Calculated properties

At the HSE06-D3(BJ)//r2SCAN+rVV10 level, the reaction O-H* + InMe3 → O-InMe2* + CH4 (first ligand exchange) on (001) surface of monoclinic ZrO2, hydroxylated with 7.5 bridging OH per nm² (1.07 nm² supercell) (remark: not checked against measurements) shows an energy change on reactant adsorption (adsorbed minus separated) of -1.27 eV, a reaction energy from separated reactants to separated products of -2.11 eV, a final-state energy with the by-product desorbed, referenced to the isolated reactants (best site found) of -2.12 eV, a pre-desorption reaction energy E_rxn (vs. separated reactants) of -2.39 eV and a ΔE for desorption of the volatile product of 0.28 eV. According to ωB97X-D3(BJ), gaseous MnCp(CO)2(PF3)⁻ (doublet, anion of: dicarbonyl(cyclopentadienyl)(trifluorophosphine)manganese) has a minimum center–ligand bond length r(Mn–C) of 1.779 Å, a maximum centre-to-ligand Mn–C distance of 2.428 Å, a manganese–phosphorus distance of 2.113 Å, a C–Mn–C angle of 91 °, an angle between the Mn–C bond and the Mn–Cp centroid vector of 125 ° and a ∠C–Mn–P of 94 °. At the DFT (r2SCAN) level, an In atom (bonded to 5 O; 3.92 Å from the defect) at an O vacancy holding two H (charge +2; as one H on metal and a hydroxyl; the missing O was bonded to 1 In and 2 Ga; nearest metals Ga at 1.9 Å, Ga at 2.2 Å, In at 2.8 Å, In at 3.4 Å and In at 3.5 Å) in amorphous In-Ga-Zn oxide (In:Ga:Zn = 3:1:1) (remark: such values missed their lab check, which had only other elements; a learned potential made the glass; the sign means little, as η is near 1) shows a ¹¹⁵In NQCC (C_Q) of 233 MHz and an electric-field-gradient (EFG) asymmetry η of 0.94. According to r2SCAN+rVV10//rev-vdW-DF2, the elementary step MoBr4* + SiI3* → MoBr3* + SiBrI3* on Si-terminated Mo5Si3(110) (remark: this method puts whole depositions too far uphill) has a reaction energy for separately adsorbed reactants and products of -1.96 eV. According to r2SCAN ΔSCF on r2SCAN+rVV10 geometries, an S atom (bonded to H and C, and to Zn of the surface) of intact adsorbed EtSH on fluorinated wurtzite ZnO(10-10) with 11.9 F per nm² (adsorbate coverage of 0.75 per nm²) (remark: not checked against measurements; the surface is metastable, as it has a lower form; a bond of the surface opens) has a S 2p3/2 core-level shift relative to S bonded to H and C in gas-phase ethanethiol of 1.68 eV, an initial-state part of the S 2p3/2 shift (relative to S bonded to H and C in gaseous EtSH) of 3.04 eV and a final-state (screening) part of the S 2p3/2 shift (relative to S bonded to H and C in gaseous EtSH) of -1.36 eV. At the r2SCAN on r2SCAN+rVV10 geometries level, a surface Cu atom (bonded to O, and to F of the adsorbate; 1.1 Å below the adsorbate-free surface's top heavy atom; one of 4 alike) beside reacted NF3 (split into NO (with O from the slab, with no bond to the surface) and 3 × F (on Cu)) on clean Cu2O(111) (adsorbate coverage of 0.81 per nm²) (remark: another termination may be more stable; the surface is metastable, as it has a lower form; includes a rearrangement of the slab; other products may be lower) shows a ground-state Bader charge of Cu of 0.55 e and a difference between the highest and lowest initial-state Cu 2p3/2 shifts of like atoms of 0.48 eV. At the DFT (r2SCAN) level, the 180° domain wall on (100) in polar orthorhombic (Pca21) Hf0.5Zr0.5O2 (with the tetragonal pattern kept and the polar layers shifted by half a cell, cations ordered in planes that alternate along a) (remark: not checked against measurements; the cell's two walls may interact; the functionals may have ended in unlike forms of the wall) shows a domain wall formation energy (DWE) of 375.5 mJ/m². According to DFT (r2SCAN), Sr-doped polar orthorhombic Hf0.5Zr0.5O2 (Pca2₁) with Sr on 3.12% of cation sites and charge-compensating vacancies on 1.56% of O sites ((001) epitaxial film, biaxial strain of +1%, alloy modelled by one Zr16Hf15SrO63 SQS, spatially uniform switching where the spacer layers turn polar and the polar layers turn into spacers) (remark: not checked against measurements) has a barrier height for polarization switching of 24.6 meV per formula unit, an energy of the switched state referenced to the as-built state, dopants staying on the same sites of 14.4 meV per formula unit and a spontaneous polarisation along c, taken as half the switched charge of 43.6 μC/cm2. At the r2SCAN on HSE06 geometries level, Ga incorporated on the Mg sublattice (Ga_{Mg}) in B1 MgO (charge 0, spin 1/2, about Oh symmetry, nucleus: Mg with 6 O at 2.10 to 2.11 Å, 2.99 Å from the atom with the most spin, mean of 12 alike) (remark: this charge is never the stable one; the isotropic part lacks core polarization) shows an isotropic part of the ²⁵Mg hyperfine tensor of -0.90 MHz and a ²⁵Mg axial hyperfine parameter b (A∥ = a + 2b) of -0.08 MHz. At the rev-vdW-DF2 level, RhH(PF3)4 adsorbed on Rh(111) already carrying 1.9 PF3 adsorbates per square nanometre (surface cell area 1.57 nm²) (remark: this method missed its lab check on clean surfaces; it binds differently on the clean surface) shows a shift in adsorption energy vs. the clean surface (positive if weaker) of -0.67 eV. According to r2SCAN+rVV10, a C atom (in C5O5W; bonded to O and W; one of 3 alike) of the adsorbed product of the step W(CO)6 → W(CO)5* + CO* on adsorbate-free Ir (111) facet (adsorbate coverage of 0.98 per nm²) (remark: the product may have lower forms) has an internuclear distance of the carbon-oxygen bond of 1.14 Å, an internuclear distance of the carbon-tungsten bond of 2.03 Å and a vertical offset Δz from the highest non-H atom of the pre-adsorption surface of 3.1 Å. According to rev-vdW-DF2//r2SCAN+rVV10, the etch step (*Ge)(*GeH)2GeH + H2(g) → (*GeH)2GeH2 + *GeH (H2 breaking the Ge-Ge back bond) on Ge(110) surface with each topmost Ge atom bonded to one H atom (1.36 nm² surface cell) (remark: not checked against measurements) has an energy change on adsorption of the intact reactant (negative if bound) of -0.04 eV and a product energy minus the sum of the isolated reactant energies of 0.61 eV. At the RPBE on r2SCAN geometries level, K on Ag's site in Ag in Fm-3m (remark: not checked against measurements) shows a K defect formation energy (reference: elemental bulk K) of 1.29 eV. According to RPBE//r2SCAN+rVV10, the reaction Zr* + 4 F* + 2 PEt3(g) → Zr vacancy + ZrF4(PEt3)2(g) at a top Zr atom (originally bonded to 6 F; already out on the surface, 6.4 Å from its lattice site) on fluorinated (-111)-oriented slab of monoclinic ZrO2 with 18.0 × 10¹⁴ fluorine atoms per cm² (rebuilt surface geometry, in-plane cell area 1.33 nm²) (remark: not checked against measurements; the surface has many rebuilt forms, and lower ones may exist; the surface is metastable, as it has a lower form) has a total reaction energy per atom removed of 0.29 eV. According to HISS, germanium dangling bond with two Ge neighbors and one O neighbor, near the interface between Ge(001) and GeO2 (0.9 Å into the Ge from interface 1, total charge 0, reaction: Ge• + HF → Ge-F + H) (remark: one path at one site in one model; a route with other bond changes is lower; the path isn't fully converged; the climb out of an intermediate well exceeds this barrier; more than one step, with one saddle converged; the path dips below its end; not checked against measurements) has an E_a,rev of 0.35 eV. According to r2SCAN+rVV10, layered hexagonal (held flat) AlN with Si on 2.08% of the cation sites and C on 2.08% of the anion sites (stress-free, one quasi-random Al47SiCN47 cell) has a cell volume normalized per cation site of 19.38 Å^3 and a lattice constant ratio (c/a) of 1.261.